First-principles data

1. CHCHCHCCHCH* → CHCHCHC* + C2H2* on Ru(10-11): RPBE//rev-vdW-DF2 (remark: not checked against measurements) ΔE_rxn (species adsorbed separately) -0.66 eV